We ran r2SCAN meta-GGA on the point defect Mg_Ga (site 3 of 3) in InGa3As2Sb2 (P3m1, no. 156) (biaxial ε∥ = +1.6% on (0001), doping level 1/12) (remark: doubtful) and found that its substitution energy E_sub is -0.5 eV.

We ran DFT (PBE) on the point defect Ge_In in rhombohedral indium sesquioxide (1/12 substitution) and found that its substitution energy E_sub is 0.8 eV.

We ran SevenNet-l3i5 (machine-learned potential) on the point defect Ta_Hf in tetragonal hafnium dioxide (1/8 substitution) and found that its substitution energy E_sub is 2.9 eV.

We ran DFT-LDA on the point defect Ga_Zn (site 1 of 3) in Hg2Zn3S2Te3 (Cm, no. 8) (1/9 substitution) (remark: doubtful: it includes the strain energy of another functional's geometry) and found that its substitution energy E_sub is 0.8 eV.

When the point defect Ta_Os in OsSb2 (osmium diantimonide) (Pnnm, no. 58) (1/8 substitution) is calculated with MACE-MPA-0 (machine-learned potential), the substitution energy E_sub is 0.1 eV.

We ran DFT (PBE) on the point defect Al_Cd (site 2 of 2) in Cd2MgZnTe4 (I-4, no. 82) (1/8 substitution) and found that its substitution energy E_sub is 0.9 eV.

When P substituting for N in a sheet of ZrNBr (1 in 8) is calculated with r2SCAN meta-GGA (remark: doubtful: it includes the strain energy of another functional's geometry), the substitution energy E_sub is 3.4 eV.

We ran DFT (PBEsol) on the point defect P_N in VMoN2 (P-3m1, no. 164) (1/18 substitution) and found that its substitution energy E_sub is 2.9 eV.

We ran SevenNet-l3i5 (machine-learned potential) on the point defect Al_Ga (next to 4 Sb) in In2Ga2AsSb3 (P1, no. 1) (1/8 substitution) and found that its substitution energy E_sub is -0.1 eV.

We ran DFT-LDA on the point defect Al_Sn in Au2AgSn (P-6m2, no. 187) (1/8 substitution) and found that its substitution energy E_sub is -0.3 eV.

When Bi substituting for Ge (6-fold site) in ZrGe3Si2N8 (Imm2) (1 in 6) is calculated with DFT (PBE), the substitution energy E_sub is 4.3 eV.

We ran SevenNet-l3i5 (machine-learned potential) on the point defect Sn_In (site 2 of 5) in In5AlAs6 (P1, no. 1) (1/10 substitution) and found that its substitution energy E_sub is 0.6 eV.

When the point defect Au_Cd in Li4PdCdIn2 (R3m, no. 160) (1/4 substitution) is calculated with DFT (PBE), the substitution energy E_sub is -0.8 eV.

When Cl substituting for S (site 2 of 8) in Ta2WMoS8 (P1) (1 in 16) is calculated with MACE-MPA-0 (machine-learned potential) (remark: doubtful: it includes the strain energy of another functional's geometry), the substitution energy E_sub is -0.1 eV.

When As substituting for Se in 2H-WSe2 (P63/mmc) (1 in 16) is calculated with DFT-LDA (remark: doubtful: it includes the strain energy of another functional's geometry), the substitution energy E_sub is 1.6 eV.

When the point defect Ti_Nb in AlB2-type niobium diboride (1/8 substitution) is calculated with DFT (PBEsol), the substitution energy E_sub is -1.1 eV.

We ran PET-OMat-S (machine-learned potential) on the point defect Cl_P (next to 4 Mo and 2 Ti) in TiMoP2 (Imm2, no. 44) (1/18 substitution) and found that its substitution energy E_sub is 1.5 eV.

We ran r2SCAN meta-GGA on the point defect Sn_In in ordered InSb0.75As0.25 (P-43m, no. 215) (1/16 substitution) (remark: doubtful) and found that its substitution energy E_sub is 0.7 eV.

We ran DFT-LDA on the point defect Mn_Si in Ge2Si (Cm, no. 8) (1/10 substitution) (remark: doubtful: it includes the strain energy of another functional's geometry) and found that its substitution energy E_sub is 2.2 eV.

When the point defect Sn_B (site 2 of 3) in GaB3As3Sb (Pmm2, no. 25) (1/12 substitution) is calculated with PW91 (remark: doubtful: it includes the strain energy of another functional's geometry), the substitution energy E_sub is 1.4 eV.

When the point defect Al_Ga in PtHg2GaPb2 (R-3m, no. 166) (1/4 substitution) is calculated with DFT (PBE) (remark: doubtful), the substitution energy E_sub is 0.1 eV.

When Se substituting for Sb (next to 1 Ga and 3 In) in In2GaAsSb2 (P3m1) (1 in 8) is calculated with DFT (PBEsol) (remark: doubtful), the substitution energy E_sub is -0.6 eV.

When the point defect Zn_Co (next to 6 Co, 1 Ge and 6 Si) in ordered CoGe0.25Si0.75 (R3, no. 146) (1/16 substitution) is calculated with DFT-LDA (remark: doubtful: it includes the strain energy of another functional's geometry), the substitution energy E_sub is 2.5 eV.

When the point defect Si_Ga in ordered In0.5Ga0.5S (R3m, no. 160) (1/7 substitution) is calculated with PBE+D3 (remark: doubtful: it includes the strain energy of another functional's geometry), the substitution energy E_sub is 1.7 eV.